Calculated properties

DFT (r2SCAN) gives a monoclinic YBiO4(111) slab (P2/c) (outermost layer a half layer of O, subsurface O, a half layer of O and O) a vertical relaxation of surface oxygen (negative towards the centre of the slab) of -0.80 angstrom.